{"formula": "Si(100)-(2×1), with one NH2 and one H on each dimer, and every NH2 on the same side of the row", "case": "reaction N-H* + Zr(NMe2)4 → N-Zr(NMe2)3* + HNMe2 (first ligand exchange), 1.18 nm² cell", "xc": "rev-vdW-DF2//r2SCAN+rVV10", "remark": "r2SCAN+rVV10 missed its lab check on barriers", "intrinsic activation energy (adsorbed state to transition state) [eV]": 0.42, "ΔETS (vs. separated reactants) [eV]": -0.51, "transition-state energy relative to the adsorbed products [eV]": 0.63, "effective barrier with desorption included (largest climb from any state to a later one along the reaction path) [eV]": 0.61}
{"formula": "a-SiO2 with a surface OH coverage of 4.1 per nm²", "case": "reaction Ru(acac)2(CO)2 → Ru(acac)2(CO)* + CO (Ru(acac)2(CO)2 = bis(acetylacetonato)dicarbonylruthenium) at a full inhibitor layer of acetic acid (bound by AcOH + OH* → C2H3O2* + H2O; 3.4 per nm²), 1.45 nm² of surface per supercell", "xc": "r2SCAN+rVV10", "remark": "not checked against measurements; an unconfirmed saddle; crowded by its periodic images; one patch of a glass that a learned potential made; the slab has a lower form", "barrier height measured from the adsorbed state [eV]": 2.26}